Calculated properties

Task: estimate the r²SCAN+rVV10 result for GaMe3 adsorbed on α-cristobalite SiO2(101) with 2.4 OSiMe3 and 2.4 OH per nm² (molecular adsorbate, areal density 0.61 nm⁻²) (remark: distant slab atoms move, so it may depend on the cell's size; one of several forms of this termination).
Answer: shortest bond from adsorbate Ga to surface O 2.24 Å and largest change in Ga-C bond length on adsorption 0.022 Å

Q: What does r²SCAN+rVV10 give for GaEt3 adsorbed on amorphous Al2O3 with 7.2 OH per nm² (coverage 0.90 per nm², intact) (remark: one small patch, and a learned potential made the glass; the surface is metastable, as it has a lower form)?
A: The shortest bond from adsorbate Ga to surface O is 2.07 Å and the largest change in Ga-C bond length on adsorption is 0.046 Å.